DFT results

DFT-r2SCAN predicts that AlAsNb (P4/nmm) has a ΔH_f of -0.41 eV atom⁻¹.